r2SCAN+rVV10 gives the band of the rock of SnH3 bonded to Ge (2 modes per cell) at the reacting site after the step SnH4(g) → SnH3* + H* (at the two atoms of one dimer (bare Ge and bare Ge)) on otherwise H-covered Si(001)-2×1 (2.4 nm² cell) (remark: not checked against measurements; this method's intensities are noisy on Si and Ge, and weak ones by twofold or more; the product may have lower forms) an infrared band strength per cell for out-of-plane polarisation of 2.1 km/mol.

GGA-PBEsol gives the band of the O-H stretch of weakly hydrogen-bonded OH bonded to Si (2 modes per cell) at the reacting site before the step Mo(CO)6 → Mo(CO)5* + CO on α-cristobalite SiO₂(101) surface with 4.9 single silanol groups per nm² (cell area 1.6 nm²) (remark: not checked against measurements) an infrared band strength per cell for out-of-plane polarisation of 27 km/mol.